First-principles data

Task: estimate the r2SCAN result for the (110) face of Hf₃O₃N₂ (Cmcm) (terminated by 2 N over O).
Answer: outward relaxation of surface N atoms relative to the slab center -0.04 Å

Task: estimate the r2SCAN result for the (010) surface of MgNb3O8 (Cm) (ending in MgNb3O8 over MgNb3O8).
Answer: outward relaxation of surface Mg atoms relative to the slab center -0.01 Å

Task: estimate the r2SCAN result for the (001) face of orthorhombic Y₂TiO₅ (Pnma) (terminated by O over Y).
Answer: outward relaxation of surface O atoms relative to the slab center -0.08 Å

Q: What does r2SCAN give for the (112̄0) face of Zn₅Se₄S (R3m) (terminated by Zn₅Se₄S over Zn₅Se₄S)?
A: The outward relaxation of surface Se atoms relative to the slab center is 0.22 Å and the outward relaxation of surface S atoms relative to the slab center is -0.13 Å.

Q: What does r2SCAN give for the (001) surface of La2CuS4 (P21/c) (ending in S over La)?
A: The outward relaxation of surface S atoms relative to the slab center is 0.05 Å.

Q: What does r2SCAN give for the (101̄0) face of Y₅Sn₃ (P6₃/mcm) (terminated by Sn over Y)?
A: The outward relaxation of surface Sn atoms relative to the slab center is -0.01 Å.

Task: estimate the r2SCAN result for the (001) face of Eu₃Pd₄As₄ (Pmmm) (terminated by half a plane of Eu over As).
Answer: outward relaxation of surface Eu atoms relative to the slab center -0.30 Å

Q: What does r2SCAN+rVV10 give for the (10-11) surface of Na2Sn(OH)6 (R-3) (ending in OH over Na)?
A: The outward relaxation of surface O atoms relative to the slab center is -0.06 Å and the outward relaxation of surface H atoms relative to the slab center is 0.49 Å.

Q: What does r2SCAN give for the (100) surface of SrPdGe3 (I4mm) (ending in SrPdGe3 over SrPdGe3)?
A: The outward relaxation of surface Sr atoms relative to the slab center is -0.08 Å and the outward relaxation of surface Pd atoms relative to the slab center is -0.21 Å.

Task: estimate the r2SCAN+rVV10 result for the (101̄) face of C₂₀H₄₄Li₂N₄ (P1̄) (terminated by H (out of C₂H₃) over H, H, CH, H, H, C₂H₂ (out of C₂H₃) and H).
Answer: outward relaxation of surface H atoms relative to the slab center 0.06 Å

Task: estimate the r2SCAN result for the (100) face of Na₃GaS₃ (P2₁/c) (terminated by S over Na).
Answer: outward relaxation of surface S atoms relative to the slab center -0.04 Å

Q: What does r2SCAN give for the (001) face of MgTiZn₂ (P4/mmm) (terminated by half a plane of MgTi over 2 Zn)?
A: The outward relaxation of surface Mg atoms relative to the slab center is 0.39 Å and the outward relaxation of surface Ti atoms relative to the slab center is -1.51 Å.

Q: What does r2SCAN give for the (101) face of chalcopyrite BeGeP₂ (terminated by half a plane of P over Be)?
A: The outward relaxation of surface P atoms relative to the slab center is -0.18 Å.

Q: What does r2SCAN+rVV10 give for the (100) face of IrBi₂ (P2₁/c) (terminated by Bi over Ir)?
A: The outward relaxation of surface Bi atoms relative to the slab center is -0.07 Å.

Task: estimate the r2SCAN result for the (100) face of Nb₃B₂ (P4/mbm) (terminated by Nb over B).
Answer: outward relaxation of surface Nb atoms relative to the slab center -0.18 Å

Q: What does r2SCAN give for the (001) face of Sc₂CoSi₂ (C2/m) (terminated by Sc over Si)?
A: The outward relaxation of surface Sc atoms relative to the slab center is -0.03 Å.

Task: estimate the r2SCAN result for the (001) face of YPdSi (Pmmn) (terminated by Pd over Si).
Answer: outward relaxation of surface Pd atoms relative to the slab center -0.23 Å

Q: What does r2SCAN+rVV10 give for the (0001) face of BaCuSb (P6₃/mmc) (terminated by half a plane of Ba over CuSb)?
A: The outward relaxation of surface Ba atoms relative to the slab center is -0.37 Å.

Task: estimate the r2SCAN result for the (001) face of BiSc₆S₄ (Cmcm) (terminated by half a plane of Sc over S, Sc, S and Sc).
Answer: outward relaxation of surface Sc atoms relative to the slab center -0.34 Å

Q: What does r2SCAN+rVV10 give for the (001) face of IO₂F (P2₁2₁2₁) (terminated by O over F)?
A: The outward relaxation of surface O atoms relative to the slab center is 0.09 Å.

Q: What does r2SCAN give for the (110) surface of Cu6SnWSe8 (F-43m) (ending in half a plane of Cu4Se4 over Cu2SnWSe4)?
A: The outward relaxation of surface Cu atoms relative to the slab center is -0.48 Å.

Q: What does r2SCAN give for the (111) face of Cr3Si-type Nb₃Al (terminated by half a plane of Al over 3 Nb)?
A: The outward relaxation of surface Al atoms relative to the slab center is -0.27 Å.

Q: What does r2SCAN+U give for the (001) face of alpha-FeSO₄ (Cmcm) (terminated by half a plane of Fe over O)?
A: The outward relaxation of surface Fe atoms relative to the slab center is -0.38 Å.

Task: estimate the r2SCAN result for the (112̄0) face of Fe₃Co₂Al₃ (R3m) (terminated by Fe₃Co₂Al₃ over Fe₃Co₂Al₃).
Answer: outward relaxation of surface Al atoms relative to the slab center 0.13 Å and outward relaxation of surface Co atoms relative to the slab center -0.06 Å

Task: estimate the r2SCAN result for the (021) face of ZnPt₂AuO₆ (Cmmm) (terminated by 2 O over O).
Answer: outward relaxation of surface O atoms relative to the slab center -0.06 Å

Q: What does r2SCAN+rVV10 give for the (101̄0) face of cinnabar HgTe (terminated by Te over Hg)?
A: The outward relaxation of surface Te atoms relative to the slab center is 0.09 Å.

Q: What does r2SCAN give for the (101̄2) face of NiPtIrO₆ (P3̄1c) (terminated by 2 O over 2 O and PtIr)?
A: The outward relaxation of surface O atoms relative to the slab center is -0.06 Å.

Task: estimate the r2SCAN result for the (100) surface of CaCuCrS3 (P21/m) (ending in Cu over S).
Answer: outward relaxation of surface Cu atoms relative to the slab center -0.21 Å

Q: What does r2SCAN give for the (111) face of Pd (Fm3̄m) (terminated by Pd over Pd)?
A: The outward relaxation of surface Pd atoms relative to the slab center is -0.01 Å.

Q: What does r2SCAN give for the (010) surface of ZrTi2O6 (Cm) (ending in ZrTi2O6 over ZrTi2O6)?
A: The outward relaxation of surface Ti atoms relative to the slab center is -0.08 Å and the outward relaxation of surface Zr atoms relative to the slab center is -0.35 Å.

Task: estimate the r2SCAN+U result for the (010) face of Na₂TiCl₄ (Pbam) (terminated by Cl over Na).
Answer: outward relaxation of surface Cl atoms relative to the slab center -0.10 Å

Q: What does r2SCAN give for the (100) surface of Ho2Au2Sn (P42/mnm) (ending in half a plane of Sn over 2 Au)?
A: The outward relaxation of surface Sn atoms relative to the slab center is -0.23 Å.